First-principles data

Be on In's site next to Sn on In's site in zinc-blende InP (F-43m) (charge 0, atom: P with 1 Be at 2.30 Å, 1 Sn at 2.54 Å and 2 In at 2.60 Å, 2.3 Å from the defect) was studied in PBEsol ΔSCF on r2SCAN geometries (remark: such values missed their lab check, which had only other elements; one k-point can split like atoms by about 0.3 eV), where its core-level P 2p binding-energy shift (relative to the perfect crystal) equals 0.24 eV.
Within r2SCAN+rVV10, Sb on Se's site in Ge4SeS3 (P-1) (an ordered alloy) (remark: this charge state isn't settled) is found to have a distance from the Sb atom to its nearest neighbour, S (charge +1) of 2.63 Å and a displacement of the Sb atom from the lattice site (charge +1) of 0.62 Å.
Within RPBE//rev-vdW-DF2, CH₃N(CH)CH₂CH₂N(CH₃)CH₃/Ni₂Al₃(101̄1) (Al-terminated) (remark: the same calculation in rev-vdW-DF2 missed its lab check) is found to have a formation energy (against CH4(g), NH3(g) and H2(g)) of 7.39 eV.
Within binary-encounter-Bethe (BEB) theory on G0W0 levels//ωB97X-D3(BJ), gaseous Mn(SiH3)(CO)5 (name: pentacarbonyl(silyl)manganese) (remark: not checked against measurements) is found to have an electron-impact ionization rate coefficient (Maxwellian electrons, kT = 2 eV) of 4.9e-16 m³/s, an electron-impact ionization rate coefficient (Maxwellian electrons, kT = 3 eV) of 3.7e-15 m³/s, an electron-impact ionization rate coefficient (Maxwellian electrons, kT = 5 eV) of 2.5e-14 m³/s and an electron-impact ionization rate coefficient (Maxwellian electrons, kT = 10 eV) of 1.4e-13 m³/s.
An O atom (bonded to 3 Ga; 3.21 Å from the defect) at an O vacancy with one H 4.0 Å away (charge +1; as H on metal; the missing O was bonded to 3 Ga; the metals nearest to the vacant site are Ga at 1.7 Å, Ga at 2.1 Å, Ga at 2.4 Å, Ga at 3.0 Å and Ga at 3.4 Å) in amorphous gallium zinc oxide with an atomic Ga:Zn ratio of 5:1 was studied in r2SCAN (remark: not checked against measurements; a learned potential made the glass; includes a lasting rearrangement of the glass; without the cell's charged background, about 0.2 eV higher per unit of positive charge; with the core hole its sign may differ), where its initial-state O 1s binding-energy shift (relative to its element's mean in the defect-free film) equals -0.17 eV and its initial-state O 1s binding-energy shift (relative to the same atom without the defect) equals 0.34 eV.
Within HSE06, Mg replacing Al in theta-Al₂O₃ (charge 0, spin 1/2, on the Al site with 6 O at a mean 1.93 Å, about C1 symmetry, nucleus: O with 3 Al at 1.76 to 1.90 Å, 2.94 Å from the atom with the most spin) (remark: HSE06, which gave the structure, may spread the hole too far) is found to have a principal ¹⁷O hyperfine value (smallest in size) of 0.40 MHz, a principal ¹⁷O hyperfine value (middle in size) of 0.48 MHz, a principal ¹⁷O hyperfine value (largest in size) of -19.4 MHz and a core-polarization part of the isotropic ¹⁷O hyperfine coupling of 5.29 MHz.
Within r2SCAN, a near-interfacial V_O center in the Al₂O₃ (amorphous)/β-Ga₂O₃(2̄01) stack (1.0 Å into the amorphous Al2O3 from interface 2, total charge 0, reaction: the O vacancy + H2 → 2 H on its cations) (remark: one path at one site in one model; only H's modes are counted, with one too many at the saddle; not checked against measurements) is found to have a zero-point correction to the forward barrier (with hydrogen) of -0.083 eV, a zero-point correction to the forward barrier (with deuterium) of -0.059 eV, a zero-point correction to the reverse barrier (with hydrogen) of -0.081 eV, a zero-point correction to the reverse barrier (with deuterium) of -0.058 eV, a zero-point correction to the reaction energy (with hydrogen) of -0.002 eV and a zero-point correction to the reaction energy (with deuterium) of -0.001 eV.
Within HISS, C replacing O near the interface of an amorphous HfO₂ layer on amorphous InGaZn₄O₇ (within non-crystalline InGaZn₄O₇, 6.2 Å from interface no. 1) (remark: one site in one model; one charge is only metastable; the glass itself may hold the carrier; includes a wider rearrangement of the stack; an unsure charge correction; the same calculation in HSE06 missed its lab check) is found to have a transition level above valence band of amorphous InGaZn4O7 (+6/+4) of 3.47 eV.
Within PBEsol on r2SCAN geometries, vacancy-assisted Zn migration in hexagonal WC (P6̄m2) (on the W sublattice, in a pair with one W vacancy) (remark: the same calculation in r2SCAN missed its lab check) is found to have an activation energy of diffusion at a fixed vacancy concentration of 2.72 eV.
A Ga atom (bonded to 4 O at 1.84 to 1.91 Å) (the lower in coupling of 2 such) in amorphous gallium zinc oxide with an atomic Ga:Zn ratio of 1:1 (pristine structure from quench run 8) was studied in r2SCAN with semicore states (remark: such values missed their lab check; a learned potential made the glass), where its quadrupole coupling C_Q of ⁷¹Ga equals -23.7 MHz.
O vacancy in the vicinity of the a-InGaZnO₄/a-SiO₂ interface (model no. 2) (within non-crystalline InGaZnO₄, 3.2 Å from interface no. 1) was studied in HSE06 (remark: one site in one model; one charge is only metastable; the glass itself may hold the carrier; the defect moves or rebonds away from this site; a lower state of another sort isn't counted; an unsure charge correction; a lower structure may be missing; this method missed its lab check), where its transition level above valence band of amorphous InGaZnO4 (+2/0) equals 2.84 eV.
Within r2SCAN, W diffusion along the Σ11 (113)[1-10] symmetric tilt grain boundary in bcc Mo (remark: this method missed its lab check) is found to have a migration barrier of the W interstitial or interstitialcy (along [1-10]) of 1.18 eV and a migration barrier of the W interstitial or interstitialcy (along [33-2]) of 1.43 eV.
Within PBEsol, an individual Ru adatom at the Hf(0001) B-step with triangular microfacets (remark: the adatom is metastable, as it's lower once it enters or rearranges the surface) is found to have a distance to the nearest Hf atom (at the step's foot) of 2.43 Å and a magnitude of its Hirshfeld spin moment (at the step's foot) of 0.00 μB.
the reaction [Fe(C₂O₄)(H₂O)₄] + C₂O₄²⁻ ⇌ [Fe(C₂O₄)₂(H₂O)₂]²⁻ + 2 H₂O in aqueous solution (ligand, in any protonation state: oxalate) was studied in PBE0-D3(BJ)/SMD//B3LYP-D4 with no outer waters (remark: the same calculation in ωB97M-V/SMD missed its lab check; the method's mean absolute error on like measurements is 10.0 log units), where its log10 of the binding constant at 25 °C equals 9.8.
a wurtzite Zn₀.₆₇Mg₀.₃₃O(0001) capacitor with Ti-terminated TiB₂(0001) electrodes under short-circuit boundary conditions (8 cation layers, ordered alloy with the minority cation in zigzag chains, AlB₂-structure TiB₂ electrodes strained to the film's in-plane lattice, single domain) was studied in LDA on r2SCAN+rVV10 geometries (remark: not checked against measurements; the electrode is strained by up to 7.3%; an interface reacted; carriers spilled into the film in r2SCAN+rVV10, so barriers and fields reflect a pinned band edge, not the interface), where its out-of-plane electric field in the film (negative if it opposes the polarization) equals 7.4 MV/cm.
Within ωB97M-V//r2SCAN+rVV10, HBr on OH/H-terminated GaN(101̄0), one OH per top Ga and one H per top N (intact molecule, surface coverage 1.01 nm^-2) (remark: not checked against measurements; at best metastable, as a reacted form is lower in r2SCAN+rVV10) is found to have an adsorption energy (negative if bound) of -0.32 eV.
Within RPBE//rev-vdW-DF2, BH₂ on Ru(101̄5) with 2.4 Me-amd nm⁻² preadsorbed (1.69 nm² cell, Me-amd: N,N'-dimethylacetamidinate) (remark: the same calculation in rev-vdW-DF2 missed its lab check on clean surfaces) is found to have a formation energy (against BH3(g) and H2(g)) of -1.50 eV.
Within HSE06-D3(BJ)//r2SCAN+rVV10, the reaction Mg(OH)* + F* → Mg vacancy + MgF(OH)(g) at a top Mg atom (originally bonded to 5 F) on MgF₂ (110) (cell area 1.58 nm²) (remark: not checked against measurements) is found to have a desorption energy of the etch product of 6.07 eV.
Sb migration by the vacancy mechanism in W (Im-3m) (on W's site, paired with a vacancy of W) was studied in PBEsol on r2SCAN geometries (remark: the same calculation in r2SCAN missed its lab check on differences between solutes), where its activation energy of diffusion with equilibrium vacancies equals 4.84 eV and its activation energy of diffusion at a fixed vacancy concentration equals 1.42 eV.
The 84 O atoms in amorphous indium zinc oxide with an atomic In:Zn ratio of 1:2 (pristine structure from quench run 6) was studied in LAK on r2SCAN geometries (remark: such values missed their lab check; a learned potential made the glass), where its mean size of the quadrupole coupling C_Q of ¹⁷O (over all) equals 2.50 MHz, its mean size of the quadrupole coupling C_Q of ¹⁷O (over the 10 bonded to 3 metals) equals 3.85 MHz and its mean size of the quadrupole coupling C_Q of ¹⁷O (over the 73 bonded to 4 metals) equals 2.32 MHz.
Within r2SCAN, hexagonal InN (P6₃mc) (WZ, [0001] tension, other σ_ij = 0) is found to have a volume change (at 15% tensile strain) of 9.5 %, a volume change (at 16.3% tensile strain) of 10.9 %, a volume change (at 16.9% tensile strain) of 11.6 %, a volume change (at 17.5% tensile strain) of 12.2 %, a volume change (at 18.1% tensile strain) of 13.0 % and a volume change (at 18.8% tensile strain) of 13.8 %.
Within r2SCAN+rVV10, (Sc, P) co-doped monoclinic HfO₂ (P21/c) with 3.12% Sc and 3.12% P on the cation sites (0 GPa, Hf₃₀ScPO₆₄ quasirandom supercell, single configuration) (remark: not checked against measurements) is found to have a shortest edge of the pseudocubic cell of 5.105 Å, a middle edge of the pseudocubic cell of 5.150 Å and a longest edge of the pseudocubic cell of 5.323 Å.
an isolated S adatom on a 1T-ZrS₂ monolayer was studied in HSE06+D3(BJ)//r2SCAN+rVV10 (remark: not checked against measurements), where its adsorption energy from the free atom (negative if bound) equals -2.482 eV.
Within r2SCAN, the chlorine–nitrogen-vacancy complex in the vicinity of the Si(001)–Si₃N₄ interface (0.1 Å deep in Si, measured from interface 1) (remark: one site in one model; shallow levels aren't counted; the defect moves or rebonds away from this site; includes a wider rearrangement of the stack) is found to have a stable charge across the gap of Si of 0.00 e.
Within r2SCAN + T-matrix and Boltzmann transport, As replacing Zn in zinc-blende ZnTe (+1 charge state, 1 × 10²⁰ defects per cm³, excluding phonon scattering by free carriers) (remark: this method missed its lab check on dopants that give free carriers; the defect's scattering is probably a little low) is found to have a mean phonon-defect scattering rate (0.5 THz) of 0.74 ns⁻¹, a mean phonon-defect scattering rate (1 THz) of 40 ns⁻¹, a mean phonon-defect scattering rate (1.5 THz) of 63 ns⁻¹ and a mean phonon-defect scattering rate (2 THz) of 32 ns⁻¹.
Rh on Te's site in alpha-TeO2 (P41212) was studied in r2SCAN with HSE06 band edges (remark: less sure for a partly filled d or f shell; the host's gap may be too narrow), where its transition level above valence band (+3/+1) equals 0.73 eV, its transition level below conduction band (+3/+1) equals 3.44 eV, its transition level above valence band (+1/0) equals 1.01 eV, its transition level below conduction band (+1/0) equals 3.16 eV, its transition level above valence band (0/-1) equals 1.42 eV and its transition level below conduction band (0/-1) equals 2.75 eV.
Within r2SCAN+rVV10, the (100) surface of rock salt (Fm-3m) ZnO (Δμ_H2O = -1.0 eV (vs. the gas-phase H2O molecule, 0 K), most stable termination identified) (remark: not checked against measurements) is found to have a surface energy of 1.08 J/m² and a water coverage of 0 H2O per nm².
GaN in the flat-layer P6_3/mmc-type hexagonal structure (planarity imposed), 33.3% of cation sites occupied by Lu (in-plane cell vectors of the wurtzite phase's (0001) plane scaled by +2% biaxial strain, one special quasi-random Ga₃₂Lu₁₆N₄₈ cell) was studied in PBEsol (remark: the same calculation in HSE06 missed its lab check), where its calculated band gap (counting any defect levels) equals 1.26 eV.
A freestanding 3.1 nm thick membrane with (0001) surface orientation, made of trigonal Pd₂Al₃ (P3̄m1) (30-atomic-layer slab, both surfaces Al-terminated, unrelaxed spacing of 1.02 Å to the subsurface Pd layer, T = 300 K, transport along [112̄0]) was studied in PBEsol + non-self-consistent spin-orbit coupling on rescaled r2SCAN geometries (remark: not checked against measurements), where its ballistic conductance per width (Fermi level shifted by -0.2 eV) equals 22.6 G₀/nm, its ballistic conductance per width (Fermi level shifted by -0.1 eV) equals 22.9 G₀/nm, its ballistic conductance per width (Fermi level shifted by +0.1 eV) equals 20.0 G₀/nm and its ballistic conductance per width (Fermi level shifted by +0.2 eV) equals 20.4 G₀/nm.
Within r2SCAN+rVV10, an Au adatom on bare NiAl(110) is found to have a distance to the nearest Ni atom (at its lowest site) of 2.50 Å, a height above the clean surface's outermost atom (at its lowest site) of 1.72 Å, a Bader charge (at its lowest site) of -0.75 e and a magnitude of its Hirshfeld spin moment (at its lowest site) of 0.00 μB.
gaseous Zn(allyl)Cl (name: (allyl)chlorozinc) was studied in binary-encounter-Bethe (BEB) theory on G0W0 levels//ωB97X-D3(BJ) (remark: this method missed its lab check), where its peak total electron-impact ionization cross section equals 14.2 Å².
Y replacing Al in 2H-AlN (charge +1, spin 1/2, about Cs symmetry, nucleus: Al with 4 N at 1.86 to 1.90 Å, 5.27 Å from the atom with the most spin, mean of 2 alike) was studied in PBEsol on HSE06 geometries (remark: the isotropic part lacks core polarization), where its isotropic ²⁷Al hyperfine coupling a equals 0.61 MHz and its axial ²⁷Al hyperfine coupling b (A∥ = a + 2b) equals 0.19 MHz.